At the DFT-PBEsol level, the band of the bend of OH bonded to Hf and Si (one mode per cell) at the reacting site before the step O-HfI3* + NH3 → O-HfI2(NH2)* + HI (earlier: HfI4 binds at O-H and loses I as HI) on α-cristobalite SiO2(101) slab bearing 4.9 single silanols (≡Si-OH) per square nanometer of surface (cell area 1.6 nm²) (remark: not checked against measurements) shows an I_IR per cell (E ⊥ surface) of 75 km/mol.